{"formula": "Nb2Sn3SSe9", "sg": "P3m1, No. 156", "case": "+4.5% biaxial strain in the (0001) plane", "xc": "rev-vdW-DF2", "density of states within about 0.4 eV of the Fermi level [states/eV per atom]": 0.397, "energy relative to the unstrained cell [meV/atom]": 36.27, "mean in-plane stress, positive in tension [GPa]": 5.009}
{"formula": "Cs4TaV3N8", "sg": "P-4m2, No. 115", "case": "on the lattice of Cs4TaNb3N8", "xc": "DFT-r2SCAN", "mean electron effective mass [electron masses]": 0.33}
{"formula": "K2Zn3Cd5P2As4", "sg": "Fmm2, No. 42", "xc": "DFT-HSE06", "calculated band gap [eV]": 0.90}
{"formula": "KInS2", "sg": "Pna21, No. 33", "xc": "DFT-PBEsol", "formation energy [eV per atom]": -0.92}
{"formula": "KTe", "sg": "Pbam, No. 55", "case": "on the lattice of RbTe", "xc": "B3LYP", "calculated band gap [eV]": 1.86}
{"formula": "Ti2Au2AlIn", "sg": "P-4m2, No. 115", "xc": "DFT-HSE06", "bulk modulus [GPa]": 127}
{"formula": "MgV2O5", "sg": "Cmcm", "case": "+2.4% uniaxial strain along [001]", "xc": "HSE12", "net magnetic moment [μB per atom]": 0.25}
{"formula": "CaZn", "sg": "P4/mmm, No. 123", "xc": "RPA@r²SCAN", "formation energy [eV per atom]": -0.17}
{"formula": "NbW3S3Se5", "sg": "P3m1, No. 156", "case": "+2% biaxial strain in the (0001) plane", "xc": "r²SCAN+rVV10", "density of states within about 0.4 eV of the Fermi level [states/eV per atom]": 0.234}
{"formula": "TlAg2AuS2", "sg": "C2/c, No. 15", "xc": "DFT-PBEsol", "mean electron effective mass [electron masses]": 0.27}
{"formula": "Sc2CF2", "sg": "R-3m, No. 166", "case": "+1.5% shear strain between [11-20] and [0001]", "xc": "GLLB-SC", "remark": "doubtful", "hole mass (harmonic mean over directions) [m_e]": 1.223}
{"formula": "CaPdPO6", "sg": "P312, No. 149", "xc": "DFT-HSE06", "elastic constant C44 [GPa]": 48.62, "Poisson's ratio (Hill average)": 0.287, "longitudinal speed of sound in a polycrystal [km/s]": 7.035, "transverse speed of sound in a polycrystal [km/s]": 3.846, "elastic Debye temperature [K]": 568.1}
{"formula": "K2SnAs2", "sg": "Ibam, No. 72", "xc": "DFT-r2SCAN", "density [g/cm³]": 3.390, "mean distance to the nearest neighbour [Å]": 2.933, "lattice constant a [Å]": 7.253, "lattice constant b [Å]": 13.52, "lattice constant c [Å]": 6.926, "mean distance from the Sn site to its 4 nearest neighbours [Å]": 2.638}
{"formula": "Rh4NiMn5", "sg": "P3m1", "xc": "PET-OMat-S (machine-learned potential)", "shear modulus (Hill average) [GPa]": 127.4, "Young's modulus (Hill average) [GPa]": 318.2, "elastic constant C11 [GPa]": 395.5, "elastic constant C12 [GPa]": 99.41, "elastic constant C13 [GPa]": 127.8, "elastic constant C33 [GPa]": 400.3}
{"formula": "MnFe2Ga", "sg": "P4/mmm, No. 123", "xc": "DFT-HSE06", "net magnetic moment [μB per atom]": 2.37}
{"formula": "Fe10CoPd", "sg": "C2/m, No. 12", "xc": "DFT-r2SCAN", "volume [Å³ per atom]": 12.1}
{"formula": "KIBr6", "sg": "P-1, No. 2", "xc": "DFT-HSE06", "remark": "doubtful: it includes the strain energy of another functional's geometry", "formation energy [eV per atom]": -0.57}
{"formula": "TaPt6Sn", "sg": "P4/mmm, No. 123", "xc": "DFT-PBEsol", "remark": "without LO-TO splitting", "highest zone-center phonon frequency [cm⁻¹]": 177}
{"formula": "YRu", "sg": "Pm-3m, No. 221", "case": "-2.25% uniaxial strain along [111]", "xc": "M11-L", "density of states within about 0.2 eV of the Fermi level [states/eV per atom]": 0.580, "mean Fermi velocity [10⁵ m/s]": 7.688}
{"formula": "L12 PtNi3", "sg": "Pm-3m, No. 221", "case": "+1% biaxial strain in the (111) plane", "xc": "PBEsol+DMFT", "largest lasting moment of a d shell in the paramagnet [μB]": 0.316, "largest instantaneous moment of a d shell [μB]": 1.055, "mass enhancement of the quasiparticles": 1.979}
{"formula": "Co3Ga2SnGe", "sg": "C2/c, No. 15", "case": "no spin", "xc": "BEEF-vdW", "calculated band gap [eV]": 0.00}
{"formula": "MgPb3S2Se2", "sg": "R-3m, No. 166", "xc": "DFT-r2SCAN", "hole mass (harmonic mean over directions) [m_e]": 0.214}
{"formula": "Ba3La3LuO9", "sg": "R3", "xc": "DFT-HSE06", "calculated smallest direct gap [eV]": 4.506}
{"formula": "Sn2NbS6", "case": "freestanding sheet", "xc": "DFT-r2SCAN", "mean distance to the nearest neighbour [Å]": 2.512, "height between the outermost atoms [Å]": 2.986, "lattice constant a [Å]": 3.571, "lattice constant b [Å]": 19.38, "mean distance from the Nb site to its 6 nearest neighbours [Å]": 2.497}